Calculated properties

* CuNiRhZn in F-43m, no. 216: GGA-PBEsol formation energy -0.09 eV/atom
* Ge<sub>3</sub>Y<sub>2</sub>Zn<sub>6</sub>(10-10) surface in P-62m, no. 189, film thickness 19.4 Å: vdW-DF-cx density of states within about 0.2 eV of the Fermi energy 0.285 states/eV per atom
* Ta6NbWC8 in Immm, neutral Ta vacancy (site 3 of 3), 32-atom cell: r²SCAN mean outward relaxation of the nearest neighbours around the defect 0.015 Å, max. displacement of host atoms 0.079 Å
* Cr3CAs in Cmcm, (110) surface, 8.4 Å film: HSE (remark: not the ground state) magnetic moment 1.69 Bohr magnetons per atom